Calculated properties

HfZr3Se12 (Cm), +3% uniaxial strain along [010], other dimensions held; r2SCANh; calculated energy band gap: 1.4 eV
monoclinic NbOCl₂ (C2/m); DD-r2SCANH; calculated energy band gap: 2.2 eV
Sc3Rh2Pt (P4/mmm), -1% biaxial strain in the (001) plane; LDA (VWN); calculated energy band gap: 0.0 eV
triclinic C₆H₅BrN₂ (P-1); DD-RSH-CAM; calculated energy band gap: 4.7 eV
monoclinic Mg₂Cr₂O₇ (C2/m), up-up-down magnetic order; HSE06; calculated energy band gap: 2.0 eV
cubic Ba₂IrO₆ (Fm-3m), +3% biaxial strain parallel to (110); HSE06; calculated energy band gap: 0.0 eV
rhombohedral CaS₂C₂O₆F₆ (R-3); r2SCAN+D3(BJ); calculated energy band gap: 7.5 eV
hexagonal SrPdAl (P-62m), fixed SrPdIn cell; MS0; calculated energy band gap: 0.0 eV